When (100) cleavage through a layer of substitutional Pt on Mo sites in Mo in Im-3m, no. 229 (2.52 Pt per nm² or 1 per 4 primitive cells of the plane, neutral cell, cut between atomic planes 1.58 Å apart) is calculated with PBEsol on rescaled r2SCAN geometries (remark: not checked against measurements; may be of another magnetic state), the change in the work of rigid separation from the pure host value, per platinum atom is -2.13 eV, the critical stress σc for rigid cleavage, estimated at the r²SCAN peak-stress opening is 37.8 GPa and the relative change in cohesive strength vs. the pure crystal (estimated at the r2SCAN peak-stress separation) is -10.5 %.